First-principles data

otherwise H-covered Si(001)-2×1 under −3.0% in-plane strain, reaction Cl* + H* → HCl(g) (recombinative desorption) with one atom from each of two neighbouring top atoms that aren't dimerised (SiH-Cl and SiH-H), 2.22 nm² simulation cell / rev-vdW-DF2//r2SCAN+rVV10 (remark: r2SCAN+rVV10 missed its lab check on barriers; a lower path may exist) / forward activation energy: 1.89 eV / backward barrier from the adsorbed products: 1.21 eV
amorphous SiO2 with 4.1 OH per nm², etch step (*O)2SiF2 + HF(g) → (*O)SiF3 + *OH (HF breaking the Si-O back bond), at a site where one Si atom starts bonded to F at 1.58, F at 1.58, O at 1.59, O at 1.61 Å, 1.45 nm² cell / rev-vdW-DF2//r2SCAN+rVV10 (remark: r2SCAN+rVV10 missed its lab check on barriers; one patch of a glass that a learned potential made; one site of one small amorphous model; the surface is metastable, as it has a lower form) / energy barrier from the adsorbed state: 0.73 eV / energy of the TS referenced to the separated reactants: 0.46 eV / backward reaction barrier: 0.71 eV / Ea,overall (largest rise from any state to a later one): 0.73 eV